Simulation summary

Within LAK ΔSCF on r2SCAN geometries, a Zr atom (bonded to 8 O at 2.00 to 2.63 Å; bonded to the added O; 3.4 Å into the monoclinic ZrO2(010) from the electrode's outer plane) at interstitial O (1.8 Å into the monoclinic ZrO2(010) from the electrode's outer plane) in a stack of TiN(001)/m-ZrO₂(010)/TiN(001) stack with 5.5 extra O atoms per nm² (remark: atoms' shifts narrowly missed their lab check; one small model of the interface; includes a wider rearrangement of the stack; a final state screened by an electron from the metal, up to 1 eV under the poorly screened one; the oxide's binding energies are probably too high) is found to have an offset of the solid's Fermi-referenced Zr 3d binding energy from the vacuum-referenced Zr 3d ionization energy of gaseous ZrF₄ of -8.93 eV. Within r2SCAN ΔSCF, a Zr atom (bonded to 5 O at 2.03 to 2.39 Å and 1 Ti at 3.63 Å; 2.7 Å into the orthorhombic Hf0.5Zr0.5O2 from the electrode's outer plane that the polarization points towards) in a stack of orthorhombic Hf₀.₅Zr₀.₅O₂ thin film between (111)-oriented TiN electrodes (remark: atoms' shifts narrowly missed their lab check; one small model of the interface; the stack's own moments are left out; a final state screened by an electron from the metal, up to 1 eV under the poorly screened one; the oxide's binding energies are probably too high) is found to have an offset of the solid's Fermi-referenced Zr 3d binding energy from the vacuum-referenced Zr 3d ionization energy of gaseous ZrF₄ of -10.43 eV. A Zr atom (bonded to 6 O at 2.06 to 2.14 Å; 5.0 Å into the amorphous ZrO2 from the electrode's outer plane) in a stack of Pt(111)/amorphous ZrO₂/Pt(111) stack was studied in LAK ΔSCF on r2SCAN geometries (remark: atoms' shifts narrowly missed their lab check; one small model of the interface; the oxide's binding energies are probably too high), where its offset of the solid's Fermi-referenced Zr 3d binding energy from the vacuum-referenced Zr 3d ionization energy of gaseous ZrF₄ equals -9.83 eV.